Computed values

tetragonal TaSiC$_2$ (P$\bar{4}$m2) was studied in DFT-PBE, where its elastic Debye temperature equals 406.5 K.
Within DFT-PBEsol, marcasite-type FeP$_2$ is found to have an elastic Debye temperature of 796.7 K.
hexagonal Y$_2$GaAlO$_6$ (P$\bar{6}$m2) was studied in DFT-PBEsol, where its elastic Debye temperature equals 573.8 K.
Within DFT-PBEsol, tetragonal Zr$_2$N$_2$O (I4/mmm) is found to have an elastic Debye temperature of 389.4 K.
h-ScN (P6$_3$/mmc) (started as wurtzite) was studied in DFT-PBE, where its elastic Debye temperature equals 614.2 K. Experiment gives ScN (Fm-3m) a Debye temperature of 721 K.
Within GFN1-xTB (tight binding), monoclinic Ga$_4$P$_2$AsSb (Cm) is found to have an elastic Debye temperature of 300.6 K.
tetragonal Ga$_2$Al$_2$AsSb$_3$ (P$\bar{4}$m2) was studied in DFT-PBEsol, where its elastic Debye temperature equals 281.4 K and its hole mass (harmonic mean over directions) equals 0.104 m_e.
Within DFT-PBEsol, monoclinic Sr$_2$PtSeO$_6$ (C2/m) is found to have an elastic Debye temperature of 302.6 K.
Within GFN1-xTB (tight binding), Ga3InAs3Sb (Cm) is found to have an elastic Debye temperature of 235.1 K.
monoclinic In$_2$GaAlO$_6$ (Cm) was studied in DFT-PBE, where its elastic Debye temperature equals 365.2 K.
monoclinic GaAlPSb (Cm) was studied in PET-MAD-S 1.6 (machine-learned potential), where its elastic Debye temperature equals 336.7 K.
Within DFT-PBE, tetragonal YBi$_2$O$_4$Cl (P4/mmm) is found to have an elastic Debye temperature of 276.0 K.
monoclinic Ti$_4$Si$_3$Ge (P2/m) was studied in DFT-PBE, where its elastic Debye temperature equals 460.7 K.
Within GFN1-xTB (tight binding), PbSi5C6 (P3m1) is found to have an elastic Debye temperature of 708.8 K.
Within GFN1-xTB (tight binding), orthorhombic Al$_4$P$_3$Sb (Amm2) is found to have an elastic Debye temperature of 386.2 K.
monoclinic InBAsSb (Pm) was studied in PET-MAD-S 1.6 (machine-learned potential), where its elastic Debye temperature equals 272.1 K.